Computed values

r2SCAN meta-GGA gives a neutral Va$_{\mathrm{Ru}}$ center in Ba$_{2}$TiRuO$_{6}$ (space group P4/mmm) (40-atom cell, chemical potentials of the pure elements) a formation energy of 3.17 eV.